DFT results

Formula & System & Functional & Remark & Charge-state transition level (1+/1-) under the CBM [eV] \\
\hline
F_O in low-density a-InGaZnO4 (4.75 g/cm³) & O site, original bond lengths 1.82 Å (Ga), 2.15 Å (In), 2.16 Å (In) & r2SCAN meta-GGA & a learned potential made the glass; not checked against measurements; one site in one model; includes a lasting rearrangement of the glass & -0.26 \\